{"formula": "single F atom inserted into amorphous Ti37Al27C36", "case": "in one cell, at the most stable site, with nearby atoms Al 1.90, Ti 2.14, Ti 2.38 Å away, without zero-point energy", "xc": "PBEsol on rescaled r2SCAN geometries", "remark": "not checked against measurements; a site's energy may be too low, if the glass itself settled; a cell of the glass isn't fully settled; a most stable site has a host atom moved to another place, and a lower one may have been missed; a learned potential made the glass", "ΔE_sol per atom from F2(g) at the lowest-energy site [eV]": -4.09}
{"formula": "Al3As4In", "sg": "P-43m, no. 215", "case": "Cu_i, an ordered alloy, with the pure elements as reservoirs", "xc": "r2SCAN with HSE06 band edges", "remark": "a lower state may be missing; not checked against measurements", "E_form (E_F at midgap) [eV]": 1.35, "q minimizing the formation energy E_f(q) at E_F = E_g/2 above the VBM [e]": 1}
{"formula": "RuSi (ruthenium monosilicide)", "sg": "Pm-3m, no. 221", "case": "in shear on (112) along [-1-11], other stresses relaxed", "xc": "r2SCAN meta-GGA", "elastic strain energy per atom at a shear strain of 1.4% [meV atom⁻¹]": 1.0, "elastic strain energy per atom at a shear strain of 3.5% [meV atom⁻¹]": 6.2, "elastic strain energy per atom at a shear strain of 7% [meV atom⁻¹]": 26.3, "elastic strain energy per atom at a shear strain of 10.5% [meV atom⁻¹]": 60.8, "elastic strain energy per atom at a shear strain of 14% [meV atom⁻¹]": 106.1}
{"formula": "amorphous InGaZnO4 with 6.9 OH/nm²", "case": "band of the Al-Cl stretch of Cl bonded to Al (one mode per cell) at the reacting site before the step O-H* + O-AlCl2* → (O)2AlCl* + HCl (earlier: AlCl3 monomer binds at O-H and loses Cl as HCl), 1.2 nm² cell", "xc": "r2SCAN+rVV10", "remark": "one small patch, and a learned potential made the glass; other bonds also changed, which the equation doesn't show", "mean length of the bonds involved in the stretch [angstrom]": 2.097, "Cartesian force constant of the bonded pair projected onto the bond axis [eV/Å²]": 14.0, "fraction of the band's vibrational character from the assigned motion [%]": 68}